Calculated properties

At the r²SCAN level, hexagonal NaInSbH (P63mc) shows a theoretical smallest direct gap of 1.258 eV.
According to LDA, tetragonal MnMo7 (P4/mmm) (under biaxial strain of +1.6% in the (100) plane) has a density of states within about 0.2 eV of the Fermi level of 0.923 states/eV per atom, a spin polarisation near the Fermi level of 18.35 % and a largest spin moment on one atom of 0.736 μB.